crystal, space group, theory, V/N [Å^3/atom]
KNa2YCl6, No. 146, LDA, 25.7
LuInV2O8, I-4, PBEsol+U, 11.2
ordered ZnS0.25Se0.75, No. 156, Stillinger-Weber (force field), 22.1
HfZrTa2V4Ge4, No. 107, r2SCAN, 15.8